Formula	System	Method	Remark	Total boron spin population [electrons]	Total nitrogen spin population [electrons]
hexagonal boron nitride	boron vacancy defect (VB), spin-1/2 center in the 0 charge state, approximate point group C2v, lattice fixed to experiment	HSE06 hybrid DFT	may be spin-contaminated	0.02	0.98